formula  space group  system  theory  defect formation enthalpy ΔH_f [eV]
Sc3Ir2CoSn3  P-62m  neutral Sn vacancy, 27-atom cell, from the pure elements  PBEsol  3.02